DFT results

An O atom (bonded to 1 In and 2 Ga; 3.45 Å from the defect) at an O vacancy (charge 0; the missing O was bonded to 3 In and 1 Zn; nearest metals Zn at 1.6 Å, In at 2.0 Å, In at 2.3 Å, In at 2.5 Å and Zn at 3.0 Å) in amorphous form of InGaZnO4 was studied in LAK on r2SCAN geometries (remark: such values missed their lab check; a learned potential made the glass), where its ¹⁷O C_Q equals 4.16 MHz.